r2SCAN gives the (211) surface plane of SnCu$_2$Li (space group Pmmn) a surface energy of 0.9 J/m2.

r2SCAN gives the (100) surface plane of Ga$_2$La$_2$PbSrO$_8$ (space group P2$_1$) a surface energy of 0.9 J/m2.

r2SCAN predicts that the (12$\bar{3}$2) surface plane of Rb$_4$Cs$_{14}$O$_7$ (space group P$\bar{3}$) has a surface energy of 0.1 J/m2.

r2SCAN predicts that the (10$\bar{1}$1) surface plane of AlGe$_2$Si$_2$As (space group P3m1) (remark: may be polar) has a surface energy of 1.3 J/m2.

r2SCAN+rVV10 gives the (010) surface plane of CdAg$_2$SiTe$_3$S (space group Cm) (remark: perhaps lowered by a distortion) a surface energy of 0.5 J/m2.

r2SCAN predicts that the (2$\bar{1}$0) surface plane of Ga$_5$Ta$_{10}$GeC$_2$ (space group P1) has a surface energy of 1.9 J/m2.

r2SCAN gives the (21$\bar{3}$1) surface plane of Ba$_3$Ti$_3$O$_{12}$B$_2$ (space group P$\bar{6}$2m) a surface energy of 1.1 J/m2.

r2SCAN gives the (0001) surface plane of BeSc$_2$BSe (space group P$\bar{6}$m2) a surface energy of 1.1 J/m2.